DFT results

[CCSD(T)//ωB97X-D3(BJ)] gaseous CoO(OH), name: hydroxooxocobalt (remark: not checked against measurements; a ground state's spin is unsure): first adiabatic ionization energy = 10.68 eV
[ωB97M-V//ωB97X-D3(BJ)] gaseous SnF3(C2H4), name: (ethylene)trifluorotin (remark: not checked against measurements): first adiabatic ionization energy = 8.05 eV
[PBE0-D3(BJ)//ωB97X-D3(BJ)] gaseous SeH(OiPr), name: hydrido(isopropoxo)selenium (remark: not checked against measurements; the ion is at best metastable): first adiabatic ionization energy = 8.28 eV
[ωB97M-V//ωB97X-D3(BJ)] gaseous GeMe(tBu), name: (tert-butyl)(methyl)germanium (remark: not checked against measurements): first adiabatic ionization energy = 7.39 eV